DFT results

As measured, LiNbO3 (R3c) has a static permittivity of 28 (single crystal, along polar axis). We ran DFT (PBEsol) on ferroelectric lithium metaniobate and found that its static dielectric constant is 38.7.